Task: estimate the BEEF-vdW on rev-vdW-DF2 geometries result for an ordered monolayer of the phosphonic acid C4H11O3P (R-PO(OH)2 → RPO3* + H2, R = butyl) on clean Co(0001) (Γ = 4.76 molecules nm⁻², 1/cell) (remark: this kind of calculation missed its lab check; such changes were mostly too negative).
Answer: overlayer-induced change in work function ΔW -1.59 eV

Task: estimate the rev-vdW-DF2 result for Sn in place of one Ir atom 0.7 Å below the stepped Ir(211) surface (remark: this method missed its lab check on pure metals).
Answer: impurity formation energy E_form for Sn in place of Ir, relative to the elemental solids α-Sn and Ir -1.46 eV and segregation energy ΔE_seg referenced to a like site 4.6 Å beneath the surface (negative values favour this site) -2.30 eV